First-principles data

## CHCHCHCHCHO on Cu(111)
rev-vdW-DF2 results
shortest C–Cu bond length between adsorbate and surface: 1.97 angstrom
shortest O–Cu bond length between adsorbate and surface: 2.02 angstrom
longest C–C bond in the adsorbed species: 1.44 angstrom
C-O bond length of the adsorbed species: 1.28 angstrom